DFT results

Calculations on one impact of a neutral 25 eV Ar atom on single-silanol α-cristobalite SiO2(101) (4.9 nm⁻²) dosed with 2.5 nm⁻² HF (0° incidence (along the normal), aimed 0.1 Å from the top Si atom, passing an F 0.4 Å above the top at 0.65 Å and an Si 1.1 Å below the top at 0.10 Å, slab temperature 0 K, depths from the uppermost host atom, positive into the slab) with r2SCAN molecular dynamics (remark: the total energy wasn't well conserved; one trajectory, not a mean) yield a slab kinetic energy at 562.6 fs of 2.71 eV.
With r2SCAN molecular dynamics, we obtain for one impact of a neutral 5 eV H atom on β-phase Si3N4(0001), clean and reconstructed (normally incident, aimed 1.78 Å from N at depth 0.8 Å and 0.46 Å from Si at depth 1.9 Å, substrate temperature 0 K, depths relative to the highest substrate atom, negative above it) (remark: one trajectory, not a mean) a slab kinetic energy at 0.3 fs of 0.00 eV, a slab kinetic energy at 2.3 fs of 0.00 eV, a slab kinetic energy at 4.3 fs of 0.00 eV, a slab kinetic energy at 6.4 fs of 0.01 eV, a slab kinetic energy at 8.7 fs of 0.09 eV and a slab kinetic energy at 10 fs of 0.25 eV.
Calculations on one impact of a neutral 25 eV Xe atom on monolayer MoS2 (perpendicular impact 0.1 Å from the topmost Mo atom, incidence line passing top-layer S atoms at 1.77 Å and 1.80 Å, substrate T = 0 K, depth referenced to the highest host atom, negative values above it) with r2SCAN molecular dynamics (remark: one trajectory, not a mean) yield a slab kinetic energy at 111.6 fs of 5.80 eV, a slab kinetic energy at 196.6 fs of 4.83 eV, a slab kinetic energy at 230.5 fs of 6.19 eV, a slab kinetic energy at 255.4 fs of 6.58 eV, a slab kinetic energy at 303.7 fs of 5.67 eV and a slab kinetic energy at 346.1 fs of 6.74 eV.
Calculations on one impact of a neutral 25 eV Kr atom on (2×1)-reconstructed silicon (100) surface with one bromine atom bonded to each dimer atom (normal-incidence trajectory, lateral offset 0.93 Å from Br (2.1 Å above top) and 0.70 Å from Si (at top), T = 0 K, depths from the top host atom (positive into the slab)) with r2SCAN molecular dynamics (remark: one trajectory, not a mean) yield a slab kinetic energy at 1.3 fs of 0.00 eV, a slab kinetic energy at 9.8 fs of 0.00 eV, a slab kinetic energy at 18.4 fs of 0.01 eV, a slab kinetic energy at 27.3 fs of 0.19 eV, a slab kinetic energy at 37.7 fs of 3.89 eV and a slab kinetic energy at 53.6 fs of 14.46 eV.
Calculations on one impact of a neutral 25 eV Ar atom on bare monoclinic ZrO2(-111) (incident along the normal, on a line that passes 0.79 Å from O 1.2 Å below the top and 1.61 Å from Zr 1.2 Å below the top, slab at 0 K, depths below the host's highest atom, negative above it) with r2SCAN molecular dynamics (remark: one trajectory, not a mean) yield a slab kinetic energy at 267.1 fs of 9.11 eV.
Calculations on one impact of a neutral 35 eV Ar atom on reconstructed F-terminated amorphous Al2O3 (θin = 0°, aimed 0.1 Å from the topmost atom, here F, along a line 0.07 Å from F 1.3 Å above the top and 0.98 Å from Al in the top level, surface at 0 K, depth below the host's top atom, negative if above) with r2SCAN molecular dynamics (remark: one trajectory, not a mean; a learned potential made the glass) yield a slab kinetic energy at 1 fs of 0.00 eV, a slab kinetic energy at 6 fs of 0.00 eV, a slab kinetic energy at 11 fs of 0.06 eV, a slab kinetic energy at 17.2 fs of 4.89 eV, a slab kinetic energy at 18.3 fs of 7.55 eV and a slab kinetic energy at 30.9 fs of 25.17 eV.
Calculations on one impact of a neutral 5 eV H atom on monolayer WSe2 (polar angle 0°, impact parameter 0.51 Å relative to the outermost Se and 1.48 Å relative to W 1.7 Å below the top, 0 K, depth referenced to the highest host atom (negative above)) with r2SCAN molecular dynamics (remark: one trajectory, not a mean) yield a slab kinetic energy at 71.1 fs of 0.09 eV.
With r2SCAN molecular dynamics, we obtain for one impact of a neutral 25 eV Cl atom on fluorinated (-111) surface of monoclinic HfO2 with 18.3 fluorine atoms per square nanometer (incident along the surface normal, aim point 0.1 Å from the topmost Hf, trajectory 0.54 Å from F (1.8 Å above the top) and 0.10 Å from a top Hf, T = 0 K, depth measured down from the topmost host atom (negative above)) (remark: one trajectory, not a mean) a slab kinetic energy at 35 fs of 11.24 eV, a slab kinetic energy at 48.3 fs of 14.74 eV, a slab kinetic energy at 79.5 fs of 11.43 eV, a slab kinetic energy at 123.1 fs of 6.11 eV, a slab kinetic energy at 149 fs of 5.61 eV and a slab kinetic energy at 221 fs of 6.12 eV.
With r2SCAN molecular dynamics, we obtain for one impact of a neutral 50 eV Ar atom on uncovered Mo(110) substrate (arriving at 90° to the surface plane, directed at a point 0.1 Å from the highest molybdenum atom, line of approach 0.10 Å from top Mo and 1.47 Å from Mo 2.1 Å down from the top, target at 0 K, depths beneath the host's outermost atom, negative toward the vacuum) (remark: one trajectory, not a mean) a slab kinetic energy at 28.3 fs of 35.03 eV, a slab kinetic energy at 38.2 fs of 25.54 eV, a slab kinetic energy at 46.9 fs of 24.97 eV, a slab kinetic energy at 55.6 fs of 25.07 eV, a slab kinetic energy at 64.3 fs of 20.27 eV and a slab kinetic energy at 107.4 fs of 11.20 eV.
With r2SCAN molecular dynamics, we obtain for one impact of a neutral 50 eV Ar atom on uncovered W(110) substrate (at normal incidence, aiming point 0.1 Å from the center of the largest gap between surface atoms, line of incidence 1.57 and 1.73 Å from two surface W atoms, substrate at 0 K, depths relative to the highest substrate atom, positive into the substrate) (remark: one trajectory, not a mean) a slab kinetic energy at 141.6 fs of 9.15 eV, a slab kinetic energy at 183.2 fs of 12.40 eV and a slab kinetic energy at 602.8 fs of 11.75 eV.
With r2SCAN molecular dynamics, we obtain for one impact of a neutral 25 eV F atom on substrate-free single-layer h-BN (θ = 0°, impact point 0.1 Å from the uppermost B atom, impact parameter 0.10 Å to a top-level B and 1.38 Å to a top-level N, Ts = 0 K, depth positive below the highest host atom, negative above) (remark: one trajectory, not a mean) a slab kinetic energy at 49.4 fs of 7.47 eV, a slab kinetic energy at 73 fs of 8.41 eV, a slab kinetic energy at 96.9 fs of 5.85 eV, a slab kinetic energy at 138.8 fs of 6.70 eV and a slab kinetic energy at 590.2 fs of 6.44 eV.
With r2SCAN molecular dynamics, we obtain for one impact of a neutral 25 eV Ar atom on (2×1)-reconstructed germanium (100) surface with one chlorine atom bonded to each dimer atom (θin = 0°, aimed 0.1 Å from the topmost atom, here Cl, along a line 0.10 Å from Cl 2.0 Å above the top and 0.69 Å from Ge in the top level, surface at 0 K, depth below the host's top atom, negative if above) (remark: one trajectory, not a mean) a slab kinetic energy at 1.2 fs of 0.00 eV, a slab kinetic energy at 7.1 fs of 0.00 eV, a slab kinetic energy at 13 fs of 0.01 eV, a slab kinetic energy at 19.3 fs of 0.57 eV, a slab kinetic energy at 25.9 fs of 6.90 eV and a slab kinetic energy at 40.2 fs of 20.02 eV.
Calculations on one impact of a neutral 15 eV Ar atom on bare Si0.5Ge0.5(100), with buckled dimers (p(2×2)) (incident along the normal, on a line that passes 0.80 Å from Ge at the top and 1.81 Å from Ge 1.5 Å below the top, slab at 0 K, depths below the host's highest atom, negative above it) with r2SCAN molecular dynamics (remark: one trajectory, not a mean) yield a slab kinetic energy at 246.9 fs of 4.29 eV and a slab kinetic energy at 540.9 fs of 2.74 eV.